Relaxed structures from a DFT study of the reaction C-C + HBr → C-Br + H-C of one molecule with one C-C bond in hydrogenated amorphous carbon (a-C:H) with 36% H (modelled as C96H54)

They can include metastable forms, forms that only their symmetry keeps from distorting, and reference structures, such as a clean host or a free molecule. Many lattices were held, and may come from another functional. Learned potentials proposed many of the starting structures, and made any amorphous part.

A cell of the film after the reaction (1 Br, 96 C and 55 H atoms), relaxed in r2SCAN+rVV10:
152
Lattice="10.7473 0.3536 -0.4012 0.3643 10.5451 0.0131 -0.4098 0.0125 10.3852" pbc="T T T"
C 9.924 5.802 -0.067
C 3.298 7.945 0.128
C 9.586 10.314 0.076
C 6.328 5.51 0.244
C 7.651 5.796 0.25
C 0.314 8.002 0.157
H 3.477 2.237 0.277
H 5.787 2.507 0.328
C 7.982 8.286 0.335
H 10.108 1.723 0.411
H 1.168 4.983 0.444
H 3.765 3.947 0.603
H 2.551 6.063 0.728
C 10.197 8.08 0.718
H 8.406 1.606 0.832
C 6.592 8.741 0.752
C 9.362 1.062 0.876
C 5.377 6.599 0.859
C 9.136 9.102 0.942
C 8.194 6.92 1.032
C 9.712 6.724 1.117
H 3.162 8.297 1.155
H 6.658 9.713 1.256
H 4.561 6.102 1.393
C 6.118 7.625 1.754
H 4.093 1.606 2.234
C 7.43 7.097 2.285
C 9.707 0.83 2.351
C 8.744 9.323 2.381
C 10.21 6.262 2.465
H 1.914 0.337 2.651
H 3.596 3.809 2.712
H 4.863 9.145 2.706
H -0.037 0.038 2.82
H 0.247 5.157 2.805
H 9.751 1.779 2.891
H 7.318 6.179 2.873
C 5.461 8.272 2.98
H 5.332 0.662 3.07
C 7.951 8.227 3.143
C 9.133 10.415 3.052
C 4.533 1.4 3.219
H 5.927 3.045 3.197
H 10.551 3.829 3.221
H 4.407 5.923 3.419
Br 1.587 7.974 3.367
H 8.001 3.834 3.474
H 4.791 7.611 3.535
H 7.76 2.064 3.56
C 2.813 10.546 3.551
C 3.986 3.769 3.737
C 9.903 6.687 3.725
C 5.079 2.692 3.796
C 6.66 8.67 3.816
C 4.645 5.073 4.044
H 1.909 3.294 4.062
C 8.985 7.773 4.134
C 2.67 9.324 4.053
C 3.482 0.845 4.189
C 10.041 3.918 4.17
C 8.696 3.937 4.298
C 7.66 1.431 4.423
C 8.544 10.75 4.367
C 2.816 3.343 4.682
H 4.384 10.667 4.823
C 10.615 6.151 4.893
H 3.238 8.994 4.919
C 5.567 5.132 5.004
C 6.75 9.228 5.016
C 3.046 1.923 5.238
H 2.226 5.297 5.213
H 6.138 6.042 5.197
C 9.138 8.534 5.246
H 0.925 1.448 5.255
C 5.485 2.568 5.271
C 10.62 4.632 5.367
C 8.137 9.68 5.446
C 6.756 1.733 5.537
C 8.323 4.243 5.669
H 5.892 9.449 5.65
H 6.355 0.765 5.776
C 2.456 4.387 5.778
H 0.388 8.846 5.764
C 5.741 3.959 5.915
C 10.491 8.497 5.927
C 1.758 1.51 5.971
C 4.322 1.939 6.113
C 0.232 6.716 6.204
H 4.537 0.891 6.349
C 9.45 4.582 6.337
H 10.046 10.823 6.272
H 1.87 0.509 6.42
C 7.155 3.85 6.529
C 1.189 3.972 6.536
H 3.603 5.907 6.704
C 7.365 2.318 6.896
C 3.423 4.858 6.931
C 8.153 10.125 6.99
C 1.503 2.518 7.076
H 5.238 6.704 7.124
C 9.128 0.34 7.205
C 4.746 4.112 7.156
C 8.843 1.856 7.308
H 7.393 5.802 7.278
C 4.247 2.668 7.448
C 0.718 6.3 7.448
C 10.671 8.787 7.433
H 8.234 9.147 7.479
C 9.819 2.732 7.631
C 7.142 4.811 7.686
C 6.658 0.253 7.774
C 9.597 4.257 7.808
C 1.128 4.931 7.764
C 6.457 1.588 7.925
C 2.804 2.502 7.953
C 10.312 9.906 8.123
C 0.528 2.118 8.245
C 5.671 4.872 8.203
C 5.311 6.365 8.164
C 2.565 4.864 8.279
H 6.379 10.121 8.332
H 2.783 1.477 8.364
C 0.495 7.237 8.398
H 0.727 1.073 8.515
C 5.131 2.065 8.579
C 8.277 4.433 8.636
H 6.163 6.914 8.572
H 4.671 1.117 8.893
C 0.183 4.409 8.876
H 8.073 3.416 8.996
C 2.492 3.469 9.047
C 4.114 6.689 8.974
H 5.684 8.766 9.034
C 2.947 6.048 9.094
C 0.974 3.158 9.309
H 7.715 8.228 9.635
C 5.688 4.333 9.654
C 10.455 9.835 9.656
H 8.387 10.508 9.725
H 6.661 3.874 9.756
C 8.365 5.294 9.85
C 0.646 6.902 9.827
H 2.581 8.757 9.824
C 4.913 3.026 9.851
C 5.183 8.788 10.002
H 4.568 9.696 10.022
C 0.073 5.404 10.073
C 3.425 3.188 10.21
C 2.125 6.699 10.205
C 4.308 7.566 10.157
H 0.752 2.846 10.338
H 0.563 10.115 10.36

A cell of the film with the gas or its products, at a minimum along the reaction's path (1 Br, 96 C and 55 H atoms), relaxed in r2SCAN+rVV10:
152
Lattice="10.3163 0.1272 0.0438 0.1271 10.4999 -0.0639 0.0438 -0.0637 10.2282" pbc="T T T"
C 4.454 6.595 0.029
C 3.781 0.341 0.119
C 6.354 8.515 0.102
C 8.22 10.059 0.091
C 5.049 4.098 0.24
C 9.693 10.406 0.19
H 9.622 0.983 0.398
H 6.405 1.63 0.519
H 3.871 7.39 0.495
C 0.979 8.404 0.724
H 3.837 2.571 0.95
H 8.792 2.947 0.86
C 2.282 9.178 0.856
C 4.753 0.382 1.049
C 4.486 5.41 0.967
C 8.824 6.781 1.009
C 7.809 5.6 1.183
C 5.633 1.612 1.287
C 4.822 2.928 1.262
C 2.987 5.193 1.291
H 0.27 1.793 1.433
C 10.185 6.326 1.381
C 6.551 6.446 1.42
C 0.98 6.97 1.374
C 10.234 9.609 1.425
H 7.236 3.051 1.638
H 0.28 4.095 1.629
C 6.5 9.018 1.561
C 7.79 9.964 1.558
C 8.305 3.116 1.825
C 5.161 9.684 1.815
C 5.356 5.832 2.07
C 2.19 6.373 2.057
C 8.927 9.098 2.115
C 10.045 5.042 2.158
H 2.905 7.171 2.242
C 6.943 7.699 2.25
C 8.455 7.687 2.16
C 2.737 9.508 2.21
H 2.349 3.255 2.308
C 8.488 4.602 2.257
C 3.06 4.083 2.434
H 4.858 6.725 2.431
C 10.273 1.558 2.461
C 4.138 9.121 2.472
C 7.614 0.712 2.593
C 6.279 1.372 2.61
C 4.474 3.533 2.638
C 0.494 10.453 2.564
C 8.726 1.911 2.74
H 0.532 2.027 3.125
H 8.853 7.225 3.063
H 4.338 8.255 3.091
C 1.904 10.129 3.053
C 5.279 4.825 3.221
H 8.987 9.336 3.168
H 6.598 7.61 3.29
C 0.365 5.201 3.482
C 1.771 5.797 3.455
H 10.22 10.343 3.494
H 7.721 0.209 3.556
C 8.001 4.719 3.747
C 5.627 1.649 3.758
C 4.459 2.528 3.763
C 2.841 4.792 3.783
H 4.047 6.525 3.827
H 0.932 8.383 3.792
H 10.057 6.122 3.947
H 8.188 5.748 4.012
C 4.193 5.49 4.125
H 6.435 3.379 4.202
C 6.477 4.456 4.175
H 1.804 6.603 4.19
H 3.348 0.29 4.331
C 8.685 2.284 4.277
C 0.141 4.025 4.345
C 2.461 10.431 4.454
C 8.984 3.802 4.578
H 9.521 1.709 4.704
C 3.594 2.674 4.788
H 6.47 0.144 4.942
C 1.128 3.353 4.944
C 2.561 3.771 4.874
H 4.176 8.126 4.914
Br 10.312 8.365 4.925
H 7.875 8.986 4.945
H 1.776 0.765 4.952
C 6.277 1.203 5.043
H 8.729 6.7 5.226
C 7.529 1.995 5.266
C 4.738 5.516 5.523
C 2.517 9.319 5.483
H 0.899 2.506 5.592
C 5.942 4.905 5.612
C 3.319 8.228 5.572
H 3.662 2.016 5.653
H 2.761 4.269 5.843
H 5.622 1.339 5.909
C 7.421 8.886 5.928
H 6.42 9.329 5.907
C 8.03 6.496 6.015
C 8.702 3.902 6.085
C 7.69 2.791 6.324
H 1.758 9.399 6.251
C 7.264 7.495 6.43
H 1.074 5.55 6.46
H 9.631 3.681 6.619
C 3.154 7.179 6.567
C 8.102 5.202 6.735
C 4.007 6.087 6.657
C 6.607 4.73 6.996
C 8.197 9.474 7.115
H 8.142 0.067 7.182
C 0.946 6.298 7.238
H 9.206 9.055 7.155
C 6.837 3.283 7.378
C 1.957 7.24 7.465
H 5.496 7.962 7.524
C 6.535 7.686 7.736
H 3.99 4.288 7.793
C 4.262 5.346 7.965
C 8.896 5.546 8.006
C 10.076 6.503 8.003
H 2.43 10.154 8.069
H 3.754 9.033 8.209
C 7.305 8.956 8.249
C 5.857 5.284 8.267
H 9.317 4.601 8.379
H 6.564 9.758 8.373
C 1.822 8.157 8.521
C 6.681 3.037 8.683
C 2.783 9.29 8.659
C 6.552 6.544 8.752
H 7.023 2.109 9.131
C 7.96 6.094 9.088
C 9.99 7.382 9.088
C 3.6 5.785 9.257
C 6.298 4.262 9.495
H 1.966 4.384 9.531
C 0.784 8 9.457
H 10.298 10.138 9.504
H 3.732 1.117 9.649
H 4.355 3.764 9.72
C 7.786 8.66 9.668
H 7.605 0.28 9.831
C 8.674 7.296 9.805
H 5.693 9.098 9.811
H 8.452 4.163 9.887
C 7.676 4.91 10.035
C 2.679 5.073 9.985
C 2.994 9.7 10.066
C 5.98 6.986 10.177

A cell of the film with the gas or its products, at a minimum along the reaction's path (1 Br, 96 C and 55 H atoms), relaxed in r2SCAN+rVV10:
152
Lattice="10.3163 0.1272 0.0438 0.1271 10.4999 -0.0639 0.0438 -0.0637 10.2282" pbc="T T T"
C 4.454 6.595 0.026
C 3.787 0.344 0.116
C 6.352 8.515 0.106
C 8.219 10.06 0.092
C 5.052 4.098 0.237
C 9.694 10.403 0.189
H 9.626 0.979 0.398
H 6.408 1.633 0.52
H 3.869 7.39 0.493
C 0.983 8.405 0.72
H 3.84 2.572 0.949
H 8.802 2.948 0.855
C 2.287 9.184 0.852
C 4.757 0.383 1.049
C 4.487 5.409 0.962
C 8.825 6.784 1.002
C 7.811 5.602 1.176
C 5.636 1.614 1.287
C 4.825 2.929 1.261
C 2.988 5.192 1.286
H 0.279 1.785 1.435
C 10.188 6.325 1.366
C 6.552 6.446 1.417
C 0.984 6.965 1.355
C 10.238 9.605 1.423
H 7.243 3.049 1.629
H 0.284 4.095 1.629
C 6.503 9.017 1.564
C 7.792 9.963 1.56
C 8.311 3.116 1.819
C 5.164 9.685 1.818
C 2.192 6.375 2.044
C 10.048 5.044 2.15
C 5.357 5.833 2.065
C 8.932 9.094 2.114
H 2.902 7.176 2.228
C 6.946 7.696 2.249
C 8.459 7.684 2.157
C 2.743 9.514 2.205
H 2.349 3.259 2.31
C 8.492 4.604 2.25
C 3.061 4.087 2.432
H 4.858 6.726 2.424
C 10.277 1.55 2.462
C 4.141 9.122 2.469
C 7.617 0.712 2.595
C 6.282 1.375 2.61
C 4.476 3.536 2.636
C 0.502 10.443 2.562
C 8.731 1.911 2.737
C 1.912 10.131 3.044
H 0.538 2.017 3.127
H 8.859 7.219 3.055
H 4.338 8.254 3.086
C 5.28 4.828 3.218
H 8.986 9.338 3.167
H 6.603 7.605 3.291
C 1.771 5.81 3.444
C 0.366 5.212 3.474
H 10.233 10.332 3.494
H 7.724 0.212 3.559
C 8.004 4.724 3.74
C 5.629 1.653 3.758
C 4.46 2.532 3.761
C 2.841 4.803 3.779
H 4.053 6.532 3.826
H 10.057 6.136 3.932
H 8.191 5.752 4.005
C 4.195 5.496 4.122
H 6.439 3.383 4.195
C 6.48 4.46 4.17
H 1.795 6.641 4.152
H 3.346 0.279 4.344
C 8.689 2.29 4.273
C 0.143 4.037 4.338
C 2.455 10.42 4.449
C 8.987 3.81 4.571
H 9.524 1.716 4.703
C 3.592 2.678 4.783
Br 10.326 8.427 4.843
H 6.476 0.152 4.949
C 1.129 3.363 4.938
C 2.562 3.779 4.869
H 4.183 8.131 4.916
H 7.845 8.994 4.948
H 1.768 0.751 4.953
C 6.281 1.212 5.043
H 8.705 6.734 5.214
C 7.534 2.004 5.263
C 4.74 5.516 5.52
C 2.502 9.301 5.469
H 3.655 2.02 5.648
H 0.899 2.514 5.582
C 5.944 4.906 5.608
C 3.323 8.226 5.571
H 2.766 4.274 5.838
H 5.627 1.352 5.91
C 7.379 8.894 5.924
H 6.368 9.316 5.892
C 8.017 6.511 6.008
H 0.398 7.443 5.956
C 8.705 3.913 6.077
H 1.749 9.39 6.241
C 7.696 2.799 6.319
C 7.248 7.504 6.433
H 1.092 5.527 6.485
H 9.634 3.696 6.612
C 3.167 7.18 6.568
C 8.1 5.214 6.727
C 4.012 6.083 6.656
C 6.609 4.734 6.993
H 9.162 9.115 7.123
C 8.142 9.503 7.107
H 8.058 0.098 7.172
C 0.937 6.32 7.215
C 6.844 3.288 7.375
C 1.97 7.248 7.467
H 5.479 7.957 7.529
C 6.521 7.69 7.74
H 3.996 4.284 7.79
C 4.266 5.343 7.962
C 8.892 5.559 7.999
C 10.065 6.519 7.997
H 2.421 10.165 8.066
H 3.749 9.048 8.194
C 5.859 5.285 8.265
C 7.278 8.968 8.251
H 9.322 4.617 8.37
H 6.528 9.757 8.393
C 1.823 8.168 8.515
C 6.686 3.039 8.679
C 2.783 9.302 8.652
C 6.547 6.547 8.752
H 7.027 2.11 9.126
C 7.957 6.101 9.084
C 9.983 7.396 9.079
C 3.602 5.784 9.252
C 6.301 4.263 9.491
H 1.979 4.37 9.523
C 0.786 8.004 9.454
H 10.296 10.139 9.499
H 3.742 1.122 9.647
H 4.36 3.761 9.717
C 7.777 8.667 9.665
H 7.606 0.286 9.837
C 8.669 7.305 9.799
H 5.685 9.096 9.822
H 8.456 4.168 9.879
C 7.679 4.913 10.028
C 2.683 5.068 9.978
C 2.997 9.707 10.061
C 5.979 6.986 10.178

A cell of the film after the reaction (1 Br, 96 C and 55 H atoms), relaxed in r2SCAN+rVV10:
152
Lattice="10.3163 0.1272 0.0438 0.1271 10.4999 -0.0639 0.0438 -0.0637 10.2282" pbc="T T T"
C 3.948 0.303 0.028
C 4.452 6.561 0.031
C 9.726 10.371 0.122
H 9.67 0.958 0.237
C 5.052 4.061 0.229
C 6.385 8.48 0.176
C 8.281 9.955 0.323
H 3.87 7.347 0.512
H 6.479 1.663 0.568
C 1.162 8.426 0.624
C 2.461 9.168 0.767
H 8.676 2.971 0.87
C 4.47 5.352 0.943
C 4.838 0.362 1.041
H 3.867 2.518 0.964
C 8.812 6.828 1.1
C 7.814 5.594 1.211
C 0.199 9.562 1.177
C 5.689 1.602 1.317
H 0.19 1.956 1.308
C 4.843 2.9 1.276
C 2.976 5.158 1.274
C 6.508 6.383 1.404
C 10.191 6.404 1.444
C 1.024 7.002 1.359
H 0.3 4.172 1.642
C 6.484 8.953 1.641
H 9.824 9.039 1.723
H 7.196 3.108 1.784
C 7.853 9.88 1.807
C 8.28 3.148 1.873
C 5.191 9.68 1.851
C 5.325 5.76 2.048
C 2.211 6.36 2.042
C 2.805 9.548 2.143
C 10.057 5.096 2.196
H 2.944 7.143 2.224
C 10.298 1.65 2.336
H 2.35 3.234 2.338
C 8.504 4.628 2.295
C 6.799 7.576 2.299
C 0.468 0.052 2.412
C 3.061 4.064 2.441
H 4.807 6.647 2.391
C 8.285 7.525 2.372
C 4.161 9.127 2.491
C 4.48 3.508 2.649
C 7.661 0.727 2.689
C 6.315 1.368 2.654
C 8.761 1.946 2.741
C 8.472 8.881 2.837
C 1.947 10.203 2.93
H 0.585 2.105 2.991
H 4.328 8.255 3.111
C 5.284 4.793 3.224
H 8.57 6.857 3.167
H 10.252 10.411 3.207
H 6.38 7.46 3.307
C 0.384 5.228 3.517
C 1.791 5.816 3.457
H 7.786 0.344 3.696
H 7.787 9 3.671
C 5.645 1.647 3.791
C 4.465 2.508 3.777
C 8.021 4.712 3.789
C 2.855 4.798 3.788
H 4.084 6.517 3.826
H 10.093 6.146 4.011
C 4.214 5.479 4.127
H 8.201 5.715 4.14
H 6.451 3.367 4.225
C 6.494 4.443 4.189
H 1.822 6.657 4.154
Br 10.086 8.65 4.242
C 8.741 2.296 4.291
H 3.278 0.245 4.417
C 0.169 4.034 4.354
C 2.374 10.383 4.391
C 9.021 3.805 4.598
H 9.578 1.708 4.698
C 3.599 2.663 4.799
H 1.649 0.675 4.918
C 1.151 3.349 4.943
C 2.578 3.772 4.881
H 6.457 0.166 5.025
H 4.201 8.229 4.955
C 6.3 1.235 5.086
H 8.014 9.182 5.172
C 7.576 2.009 5.287
H 8.828 6.825 5.317
C 2.328 9.17 5.303
C 4.765 5.519 5.519
C 3.255 8.192 5.488
H 0.922 2.49 5.575
C 5.969 4.914 5.616
H 3.656 2.009 5.668
H 5.654 1.421 5.95
H 2.776 4.268 5.851
H 1.458 9.119 5.955
C 8.742 3.935 6.101
C 8.08 6.575 6.056
C 7.526 9.001 6.109
H 6.537 9.469 6.125
C 7.734 2.819 6.336
H 0.966 5.591 6.379
C 3.129 7.142 6.487
C 7.339 7.579 6.515
H 9.668 3.726 6.642
C 4.026 6.096 6.638
C 8.126 5.248 6.747
C 6.641 4.76 7
C 0.892 6.335 7.169
H 9.319 9.043 7.284
C 8.327 9.505 7.297
H 8.31 0.095 7.4
C 6.877 3.311 7.383
C 1.94 7.23 7.376
H 5.568 8.042 7.608
H 4.033 4.303 7.768
C 6.6 7.735 7.82
H 2.604 10.079 7.947
C 4.287 5.363 7.954
C 8.908 5.575 8.033
C 10.073 6.534 8.017
H 3.864 8.892 8.106
C 5.887 5.306 8.273
H 9.339 4.628 8.391
C 1.887 8.135 8.445
C 7.398 8.988 8.391
H 6.67 9.803 8.508
C 2.919 9.217 8.565
C 6.714 3.05 8.683
C 6.582 6.557 8.793
H 7.045 2.112 9.122
C 7.99 6.105 9.136
C 10.044 7.385 9.125
C 3.603 5.772 9.245
H 10.111 10.037 9.348
C 0.886 7.991 9.41
H 3.959 1.067 9.538
C 6.32 4.262 9.502
H 1.967 4.364 9.487
H 4.378 3.702 9.696
C 7.833 8.631 9.796
H 8.486 4.168 9.903
C 8.714 7.309 9.88
H 5.752 9.077 9.872
C 2.675 5.049 9.956
C 3.173 9.66 9.962
C 7.708 4.91 10.061
H 7.553 0.179 10.2
C 5.984 6.955 10.207

A cell of the film after the reaction (1 Br, 96 C and 55 H atoms), relaxed in r2SCAN+rVV10:
152
Lattice="10.2548 -0.0977 -0.2893 -0.0942 10.4037 0.2877 -0.2813 0.2827 10.4784" pbc="T T T"
C 7.549 5.417 0.029
C 6.941 10.228 0.264
C 8.174 3.154 0.444
H 1.868 6.265 0.355
H 2.388 8.565 0.375
H 4.771 9.492 0.443
C 5.569 1.874 0.454
C 7.953 1.853 0.466
C 4.871 5.043 0.475
C 3.064 1.389 0.781
H 10.166 0.57 0.864
H 0.829 4.521 1.001
H 4.384 5.868 0.998
C 4.466 0.991 1.14
H 7.31 7.712 1.33
C 4.473 9.848 1.421
C 7.733 5.186 1.511
H 3.449 9.481 1.534
C 4.876 3.995 1.599
H 8.11 9.334 1.6
C 8.255 1.003 1.713
C 2.472 2.137 1.709
C 0.491 3.74 1.675
H 4.92 7.272 1.717
C 7.406 10.124 1.694
C 5.714 2.739 1.807
C 8.175 3.782 1.791
H 9.545 8.912 1.755
C 9.755 0.598 1.879
C 1.121 2.58 1.893
H 1.363 8.858 1.99
C 9.62 3.824 2.384
C 3.785 3.96 2.386
H 3.043 4.757 2.431
C 7.023 7.446 2.355
C 4.696 1.742 2.499
C 7.392 5.983 2.53
C 7.042 2.982 2.646
H 2.984 7.609 2.623
C 5.486 7.69 2.558
C 5.222 9.231 2.622
C 9.839 9.509 2.625
C 0.374 1.728 2.889
C 3.432 2.563 2.855
H 9.744 4.803 2.854
C 6.634 9.737 2.91
C 7.663 1.633 3.043
C 1.079 9.283 2.96
H 1.642 10.226 2.995
C 9.955 2.708 3.398
C 7.502 8.516 3.397
H 1.06 1.199 3.55
H 3.359 9.941 3.521
C 6.638 0.531 3.645
C 5.072 0.844 3.669
C 2.793 7.748 3.687
C 5.115 6.924 3.794
C 8.98 8.876 3.763
C 4.406 9.831 3.773
C 7.125 5.331 3.883
H 9.454 7.885 3.851
C 6.898 3.754 4.016
H 1.276 4.209 3.997
C 1.702 8.454 4.021
C 8.74 2.112 4.051
C 3.074 2.28 4.33
C 5.782 5.868 4.276
H 7.12 8.095 4.322
H 9.122 1.254 4.582
C 0.812 3.462 4.649
C 3.99 7.472 4.583
C 5.626 3.654 4.82
C 8.33 5.52 4.799
C 4.256 1.478 4.943
C 8.063 3.159 4.937
H 8.807 6.491 4.9
C 4.577 8.951 4.982
C 1.989 2.577 5.1
C 5.079 4.872 5.053
C 8.925 4.377 5.171
C 9.18 9.497 5.189
C 6.778 10.205 5.232
C 5.31 2.408 5.521
C 1.317 8.577 5.46
C 5.957 9.167 5.504
H 0.924 7.563 5.667
C 0.119 4.275 5.799
C 3.582 6.608 5.761
C 3.626 0.438 5.855
H 0.627 5.239 5.917
C 3.988 5.324 5.857
C 0.153 9.401 6.015
C 8.026 10.136 6.074
C 3.852 9.394 6.212
H 9.565 1.341 6.303
C 6.248 1.982 6.375
C 7.672 2.452 6.35
C 8.523 1.113 6.517
C 1.922 2.006 6.534
C 2.505 8.695 6.5
C 2.553 0.654 6.616
H 3.597 4.682 6.647
H 0.227 3.751 6.75
H 6.153 7.446 6.805
C 6.162 8.547 6.83
H 0.893 1.978 6.888
C 2.816 7.238 6.904
H 8.816 7.458 6.899
H 6.07 1.093 6.968
H 1.877 6.701 7.09
H 2.438 2.709 7.215
C 7.534 9.149 7.23
C 0.495 9.494 7.441
C 4.836 9.161 7.464
H 8.501 0.927 7.584
C 8.061 3.299 7.575
C 1.979 9.706 7.56
C 8.635 8.183 7.709
H 9.133 3.307 7.785
H 5.117 10.158 7.814
H 4.605 6.59 7.907
H 7.285 9.804 8.049
C 3.688 7.102 8.191
H 6.201 3.89 8.353
C -0.265 8.896 8.374
C 7.285 3.904 8.488
H 8.253 7.61 8.561
C 4.033 8.525 8.591
C 2.704 9.311 8.879
H 3.957 4.406 9.034
H 6.469 1.796 9.143
H 5.681 5.765 9.134
C 3.023 6.35 9.308
H 2.973 10.239 9.399
H 4.618 8.493 9.517
H 8.911 4.658 9.597
C 7.847 4.433 9.8
C 3.52 5.023 9.832
C 0.345 8.788 9.757
C 1.833 8.478 9.854
Br 8.376 10.21 9.894
C 2.095 7.018 9.989
C 6.509 1.547 10.202
H 4.821 2.808 10.185
C 5.798 5.97 10.199
H 7.822 6.584 10.165
H 2.289 1.35 10.343
H 2.689 4.465 10.273
H 5.657 7.052 10.295
H 6.031 9.737 10.323
H 0.267 9.758 10.261
H -0.214 8.079 10.379

A cell of the film with the gas or its products, at a minimum along the reaction's path (1 Br, 96 C and 55 H atoms), relaxed in r2SCAN+rVV10:
152
Lattice="10.2548 -0.0977 -0.2893 -0.0942 10.4037 0.2877 -0.2813 0.2827 10.4784" pbc="T T T"
H 2.607 0.793 0.005
C 7.574 5.381 -0.014
H 2.847 4.607 0.126
C 7.99 1.771 0.41
C 8.199 3.089 0.394
H 2.403 9.09 0.43
C 5.63 2.02 0.453
C 4.913 5.171 0.549
H 1.853 6.739 0.598
C 6.435 10.193 0.568
H 4.365 9.418 0.669
H 10.166 0.477 0.814
C 3.144 1.257 0.829
H 0.894 4.446 0.902
C 4.593 1.051 1.118
H 4.638 6.018 1.171
H 7.406 7.723 1.344
H 8.159 9.363 1.347
C 5.072 10.007 1.259
C 7.774 5.16 1.465
C 0.549 3.672 1.582
C 4.921 4.058 1.612
C 8.291 0.973 1.678
C 2.545 2.083 1.693
C 8.223 3.749 1.735
H 4.998 7.343 1.709
C 7.45 10.098 1.689
C 9.78 0.547 1.843
C 1.181 2.517 1.834
C 5.789 2.806 1.815
H 9.562 8.835 1.824
H 1.416 8.835 2.033
C 9.674 3.787 2.288
C 3.813 3.977 2.362
H 3.045 4.749 2.399
C 7.11 7.432 2.358
C 4.791 1.785 2.48
C 7.45 5.961 2.492
C 7.11 2.992 2.626
C 5.578 7.721 2.555
C 5.378 9.262 2.61
H 9.814 4.776 2.735
H 3.074 7.677 2.671
C 9.875 9.473 2.656
C 0.414 1.69 2.833
C 3.505 2.583 2.812
C 7.723 1.631 3.019
C 1.119 9.258 2.997
C 6.792 9.697 2.974
H 1.684 10.199 3.038
C 10.009 2.7 3.324
C 7.597 8.478 3.443
H 3.456 9.926 3.407
H 1.09 1.167 3.508
C 5.145 0.856 3.635
C 6.733 0.533 3.655
C 2.863 7.767 3.738
C 4.495 9.845 3.71
C 7.187 5.333 3.849
C 5.192 6.957 3.801
C 9.041 8.855 3.818
H 1.327 4.239 3.855
H 9.549 7.886 3.925
C 8.807 2.117 4.018
C 6.962 3.765 3.988
C 1.742 8.43 4.065
C 3.138 2.302 4.265
C 5.856 5.889 4.265
H 7.188 8.061 4.362
C 0.877 3.497 4.518
H 9.182 1.264 4.57
C 4.077 7.507 4.622
C 8.401 5.532 4.745
C 5.682 3.674 4.798
H 8.875 6.503 4.847
C 4.294 1.485 4.893
C 8.133 3.173 4.9
C 2.016 2.596 4.972
C 4.643 8.985 4.978
C 9.004 4.392 5.105
C 5.17 4.904 5.069
C 9.197 9.477 5.258
C 6.84 10.25 5.275
C 5.358 2.416 5.481
C 1.335 8.518 5.501
C 6.011 9.219 5.556
C 0.205 4.306 5.686
H 0.983 7.49 5.709
C 3.594 0.447 5.757
H 0.708 5.276 5.782
C 3.718 6.666 5.85
H 0.65 1.391 5.879
C 4.129 5.382 5.934
C 0.155 9.314 6.075
C 1.622 1.795 6.185
C 3.868 9.429 6.195
C 8.065 10.199 6.158
C 6.308 2.01 6.333
C 7.724 2.502 6.318
C 2.461 0.625 6.435
H 9.61 1.417 6.44
C 2.529 8.696 6.52
C 8.565 1.18 6.577
H 0.347 3.788 6.636
H 3.755 4.747 6.733
H 6.147 1.133 6.943
C 6.166 8.681 6.94
C 2.894 7.28 6.985
H 6.169 7.58 6.986
H 1.424 2.397 7.077
H 1.984 6.685 7.138
H 8.74 7.551 7.215
C 7.522 9.311 7.383
C 8.101 3.376 7.51
C 4.82 9.304 7.479
C 0.501 9.495 7.474
C 1.972 9.747 7.519
H 8.484 1.025 7.657
H 9.178 3.479 7.663
H 5.064 10.329 7.771
C 8.603 8.375 7.934
Br 3.837 2.594 8.162
H 4.589 6.727 8.172
H 7.283 10.021 8.183
C 3.673 7.287 8.341
H 6.234 3.758 8.376
C 7.313 3.873 8.468
C -0.288 9.101 8.485
C 4.021 8.73 8.639
H 8.233 7.926 8.864
C 2.698 9.551 8.867
H 5.655 5.535 9.13
H 6.38 1.601 9.157
H 3.65 4.72 9.22
H 3.003 10.536 9.23
H 2.976 2.616 9.321
C 2.961 6.701 9.535
H 8.938 4.614 9.574
H 4.615 8.765 9.557
C 7.872 4.391 9.769
C 0.285 9.214 9.869
C 1.807 8.903 9.964
C 3.39 5.358 10.062
C 5.815 5.92 10.14
H 7.851 6.535 10.105
H 5.69 7.007 10.051
C 6.458 1.486 10.24
H 4.959 3.009 10.207
C 2.068 7.446 10.198
H 0.104 10.236 10.242
H 6.346 9.706 10.288
H -0.244 8.543 10.56
